Simulation summary

optPBE-vdW gives Pd₃Ni₃Ag₂AuSn₆ in R3 (biaxially strained by +2% in the (101̄0) plane) a calculated bandgap energy of 0.00 eV. HSE06 gives MgPd₅AlGa in I4mm a calculated bandgap energy of 0.00 eV. HSEsol predicts that PbIn2O4 in Fd-3m has a calculated bandgap energy of 3.05 eV. HSE06+D3(BJ) predicts that C7H3BrN4 in P21 (at 1.5 GPa) has a calculated bandgap energy of 3.27 eV.